Computed values

According to HSE06, N on O's site next to a vacancy of O in MgO in Fm-3m has a metastable (+4/+3) level relative to the valence band maximum of 0.09 eV, a metastable (+4/+3) level's depth below the conduction band minimum of 6.46 eV, a metastable (+3/+2) level relative to the valence band maximum of 0.11 eV and a metastable (+3/+2) level's depth below the conduction band minimum of 6.43 eV.